First-principles data

MoReSSe3 (space group P3m1) was studied in PBE+D3(BJ), where its ρ_calc equals 8.065 g/cm3, its mean NN distance equals 2.479 Å, its lattice parameter a equals 3.243 Å, its c-axis length equals 12.46 Å and its mean bond length between the Mo site and its 6 nearest neighbours equals 2.523 Å.